formula, case, method, remark, "log k (base 10, s⁻¹) referenced to the adsorbed state, T = 800 °C", "log k (base 10, s⁻¹) referenced to the adsorbed state, T = 1000 °C"
otherwise H-covered Si(001)-2×1, "reaction SiH3Cl(g) → SiH2Cl* + H* (dissociative adsorption) at the two atoms of one dimer (bare Si and bare Si), 2.36 nm² cell", transition-state theory on r²SCAN+rVV10, this method missed its lab check on barriers, 11.9, 12.0